Computed values

An O atom (neighbours Zn at 1.94 Å (which has 4 O), In at 2.05 Å (4 O), In at 2.14 Å (5 O); 2.69 Å from the defect) at an O vacancy holding one H (charge +1; as H on metal; the missing O was bonded to 3 In; nearest metals In at 2.0 Å, In at 2.2 Å, In at 2.3 Å, Ga at 3.2 Å and Zn at 3.6 Å) in amorphous InGaZnO4 of low density (4.75 g/cm³) was studied in HSE06 ΔSCF on r2SCAN geometries (remark: not checked against measurements; a learned potential made the glass; without the cell's charged background, about 0.2 eV higher per unit of positive charge), where its oxygen 1s core-level binding energy minus its mean value in the film without defects equals -0.06 eV.